Computed values

| crystal | space group | system | theory | remark | result |
|---|---|---|---|---|---|
| gas-phase dissociative ionization e⁻ + SiMe3(Me-amd) → SiMe3 + Me-amd⁺ (rearranged) + 2 e⁻ | - | Me-amd: N,N'-dimethylacetamidinato | B2GP-PLYP-D3(BJ)//ωB97X-D3(BJ) | not checked against measurements | 0 K thermochemical threshold energy 12.28 eV |
| dissociation of adsorbed Ni(PF$_{3}$) into adsorbed Ni and adsorbed PF$_{3}$ on the Si-terminated NiSi$_{2}$(111) surface | - | - | RPBE//rev-vdW-DF2 | this method puts whole depositions too far uphill | Δ$_{r}$E for separately adsorbed species 1.09 eV |
| second transition state in the aqueous cleavage of the Si-O bond of Si(CH2Cl)(OH)2-OSiH3 (a cluster model of a low-k film or a silane's monolayer) by F⁻ | - | 3 further explicit waters, etchant at 1 mol/L, associative path; at this point: Si-O breaks | ωB97M-V/SMD//B3LYP-D4 | - | Si–O(leaving group) Wiberg bond index 0.19; IAO charge on the central Si atom 1.85 e; intrinsic atomic orbital (IAO) charge of the departing oxygen -1.04 e |
| monoclinic (P21/c) HfO2 with Gd on 6.25% of the cation sites, Sc on 6.25% of the cation sites and compensating vacancies on 3.12% of the O sites | - | stress-free, one quasi-random Hf28Gd2Sc2O62 cell | DFT (LDA) | - | mean static relative permittivity at constant strain 17.2; lowest principal clamped static permittivity ε^S 14.8; middle principal static relative permittivity at fixed strain 17.5; largest principal static ε$_{r}$ at constant strain 19.3 |
| α-quartz SiO2 | P3221 | Al on Si's site next to interstitial F, charge -1, spin 1/2, about C1 symmetry, nucleus: Si with 4 O at 1.59 to 1.62 Å, 3.14 Å from the atom with the most spin | hybrid DFT (HSE06) | the isotropic part lacks core polarization | eigenvalue of A(²⁹Si) closest to zero -0.48 MHz; intermediate-magnitude principal value of the ²⁹Si hyperfine tensor 0.94 MHz; largest-magnitude principal value of the ²⁹Si hyperfine tensor 0.99 MHz |
| Au | Fm-3m | Mn on Au's site next to a vacancy of Au, in the lowest form on its migration path | DFT-PBEsol | a rival form or path lies close; this method missed its lab check | defect relaxation volume -9.3 Å³ |
| non-crystalline HfO$_{2}$ with 6.7 surface OH groups per square nanometer | - | reaction PH2(tBu) → C4H10P* + H* (by P-H scission, with the H going to the surface's O; PH2(tBu) = (tert-butyl)phosphine), cell footprint 1.19 nm², gas pressure set to 10 Pa | transition-state theory on ωB97M-V//r2SCAN+rVV10 | r2SCAN+rVV10 missed its lab check on sticking probabilities; one patch of a glass that a learned potential made; other bonds change too | E$_{a}$(from adsorbed state, 250 °C) in the Arrhenius rate law 1.21 eV; log10(k/s⁻¹) from the adsorbed state at 250 °C 0.6; log10 of the reverse rate constant in s⁻¹ at 250 °C 10.2; log10(r$_{fwd}$ / s⁻¹) per site at 250 °C, reverse reaction neglected -2.8 |
| H-transfer step from adsorbed CH$_{3}$C(C)C(CH)CH$_{3}$ to the Ru(0001) surface, CH$_{3}$C(C)C(CH)CH$_{3}$* → CH$_{3}$C(C)C(C)CH$_{3}$* + H* | - | - | harmonic transition-state theory on rev-vdW-DF2 | this method missed its lab check on barriers | log10 of the forward rate constant in s⁻¹ at 200 °C 11.0; log10 of the forward rate constant in s⁻¹ at 300 °C 11.4; log10 of the forward rate constant in s⁻¹ at 400 °C 11.7; log10(k$_{rev}$/s⁻¹) at 300 °C, per site at unit coverages 8.2 |